[PBEsol] silver copper thallium sulfide (AgCuTl2S4) (I-42m): min. optical phonon freq. at Γ (imag. as negative) = 42.93 1/cm
[PBEsol] barium hafnium antimonide (BaHfSb2) (C2/m): cell volume per atom = 31 Å³ per atom